Computed values

r2SCAN meta-GGA run on Ru2Ir3Zn [#123] finished: magnitude of the Zn quadrupole coupling constant = 10.0 MHz, highest Zn NQR frequency = 3.01 MHz
r²SCAN+U+rVV10 run on KHgCo2Cl8 [#2] finished: magnitude of the Co quadrupole coupling constant = 51.1 MHz, highest Co NQR frequency = 10.9 MHz